Task: estimate the HSE06 result for a threefold-coordinated Si atom with one dangling bond and three Si neighbours, near the interface between HfSiO4 and Si(001) (depth 0.7 Å in the Si, upper (001) face against HfSiO4, interface 1) (remark: one site in one model; this method failed its lab check).
Answer: vertical CTL (+1 → 0) referenced to the Si VBM 0.38 eV, E_relax after vertical transition (+1 → 0) 0.27 eV and ΔQ (+1/0) 2.9 amu^½ Å

Task: estimate the HSE06 result for a Si dangling bond (backed by three Si, a centre of the Pb family) near the interface of SiO2 on Si(110) (0.9 Å into the Si from interface 2) (remark: one site in one model; this method failed its lab check).
Answer: vertical CTL (0 → -1) referenced to the Si VBM 1.39 eV, E_relax after vertical transition (0 → -1) 0.26 eV, vertical CTL (-1 → 0) referenced to the Si VBM 0.74 eV, E_relax after vertical transition (-1 → 0) 0.39 eV and ΔQ (0/-1) 2.8 amu^½ Å

Task: estimate the HSE06 result for a missing Si atom close to the Si3N4/Si(001) heterointerface (5.5 Å on the Si side of interface 2, site bonded to 4 Si atoms) (remark: one site in one model; one charge is only metastable; this method missed its lab check).
Answer: vertical CTL (-1 → -2) referenced to the Si VBM 1.52 eV, E_relax after vertical transition (-1 → -2) 0.22 eV, vertical CTL (-2 → -1) referenced to the Si VBM 0.93 eV, E_relax after vertical transition (-2 → -1) 0.37 eV and ΔQ (-1/-2) 3.9 amu^½ Å

Q: What does HSE06 give for a missing Si atom close to the Si4O5N2/Si(001) heterointerface (1.8 Å on the Si side of interface 2, site bonded to 4 Si atoms) (remark: one site in one model; one charge is only metastable; includes a wider rearrangement of the stack; not converged with the cell's size; this method missed its lab check; includes rebonding)?
A: The vertical CTL (+1 → 0) referenced to the Si VBM is 0.25 eV, the E_relax after vertical transition (+1 → 0) is 0.42 eV, the vertical CTL (0 → +1) referenced to the Si VBM is 0.09 eV and the ΔQ (+1/0) is 13.9 amu^½ Å.